DFT results

- Ti18S19 (Cm): r²SCAN E_form -1.62 eV per atom
- TiRa4O6 (Cmcm): r²SCAN magnetic moment 0.00 μ_B/atom
- InLi5Te3 (Cmcm), neutral Te vacancy (V_Te), in the tellurium-rich limit: r2SCAN+rVV10 E_form 1.89 eV
- AlGaMo (Amm2): r2SCAN+rVV10 magnetic moment 0.00 μ_B/atom